Computed values

HSEsol gives Fe5Al3 (Im-3m) (-1% biaxial strain in the (001) plane) a calculated band gap of 0.00 eV.

r2SCAN meta-GGA gives CaAgTeBr (R-3m, #166) a calculated band gap of 2.23 eV.

HSE06 hybrid DFT gives scheelite-type BaMoO4 (I41/a, #88) (+1.5% uniaxial strain along [100]) a calculated smallest direct gap of 5.684 eV, a hole mass (harmonic mean over directions) of 3.314 m_e, an energy relative to the unstrained cell of 0.558 meV/atom and a uniaxial stress, positive in tension of 0.828 GPa. Measurements on unstrained BaMoO4 (scheelite, I41/a) find an optical gap of 4.47 eV (powder, ball-milled 30 min at 850 rpm, crystallite size 27 nm, UV-Vis absorption).

PBEsol+DMFT gives ZrTiCo2 (Fm-3m, #225) (-0.8% biaxial strain in the (111) plane) a largest lasting moment of a d shell in the paramagnet of 0.533 μB, a largest instantaneous moment of a d shell of 1.621 μB and a mass enhancement of the quasiparticles of 1.770.

r2SCAN meta-GGA gives Pb2Si11C (Imm2, #44) an energy of formation of 0.35 eV/atom.

r2SCAN meta-GGA gives RbNaPb2Bi2 (P3m1, #156) an energy of formation of -0.31 eV/atom.

r2SCAN meta-GGA gives CdZn7Te8 (P3m1, #156) a hole mass (harmonic mean over directions) of 0.377 m_e.

DFT (PBEsol) gives Pt2Al (Pmma, #51) (-2% biaxial strain in the (100) plane) a volume of 14.2 Å³/atom.

DFT (PBEsol) predicts that Ba3SrNi2Sb2O12 (P-4m2, #115) has a volume of 12.5 Å³/atom.

DFT (PBEsol) predicts that V3Ru4Zn (R-3m, #166) has an energy of formation of -0.30 eV/atom.

HSEsol predicts that NiAl2 (Fm-3m, #225) has a density of states within about 0.2 eV of the Fermi level of 0.330 states/eV per atom and a mean Fermi velocity of 11.77 10⁵ m/s.

HSE06 hybrid DFT predicts that RuRhNiCo (Cmm2, #35) (remark: doubtful: the cell isn't fully relaxed) has a net moment of 1.51 μB/atom.